First-principles data

Crystal & Symmetry & Functional & Remark & Result \\
\hline
calcite-type zinc(II) carbonate & - & DD-RSH-CAM & - & calculated smallest direct gap 9.270 eV \\
Rb2NaInCl6 & Fm-3m & HSE06 & - & volume 29.1 Å³/atom \\
RbCdBiBr3Cl3 & P1, No. 1 & r2SCAN & without LO-TO splitting & highest zone-center phonon frequency 228 cm-1 \\
Hf2SiAsTe2 & P-4m2, No. 115 & vdW-DF2 & - & density of states within about 0.4 eV of the Fermi level 0.259 states/eV per atom \\
YAu3P & I4mm, No. 107 & PBEsol & without LO-TO splitting & highest zone-center phonon frequency 352 cm-1 \\
Ti2Pt & I4/mmm, No. 139 & HSE06 & - & bulk modulus 181 GPa \\
Sc2NiZnSi2 & Pmm2, No. 25 & r2SCAN & - & formation energy -0.71 eV/atom \\
Ca4HfGe3O12 & P-1, No. 2 & G0W0+BSE & - & refractive index at 589 nm with excitons 1.947 \\
GeS2O8 & C2/m, No. 12 & PBEsol+D3(BJ) & - & hole mass (harmonic mean over directions) 3.604 m_e \\
Sn2SSeTe2 & Pm & optB88-vdW & - & volume 29.5 Å³/atom \\
Sc2ZnAl3 & R-3m, No. 166 & PBEsol & - & volume 17.3 Å³/atom \\
Pd3Cd & Pm-3m, No. 221 & HISS & without LO-TO splitting & highest zone-center phonon frequency 198 cm-1 \\